The band of the bend of OH bonded to Si (the 2nd highest in wavenumber of 3 such; one mode per cell) at the reacting site after the step Mo(CO)6 → Mo(CO)5* + CO on SiO₂(101) (α-cristobalite, 4.9 single silanols/nm²) (cell area 1.6 nm²) was studied in r²SCAN+rVV10 (remark: such values missed their lab check in r2SCAN+rVV10; the product may have lower forms), where its wave number (harmonic) equals 877 cm^-1 and its harmonic frequency with H replaced by D equals 647 cm^-1.
The bismuth–nitrogen complex (Bi_Si–Nᵢ) in Si (charge +2, Cs symmetry, local vibrational mode: the 2nd highest of 3) was studied in r2SCAN, where its wave number within the harmonic approximation equals 848 cm^-1, its ω_harm (64-site cell, 1 k-point) equals 864 cm^-1 and its ν̃_harm (¹⁴N → ¹⁵N at the defect's N) equals 826 cm^-1.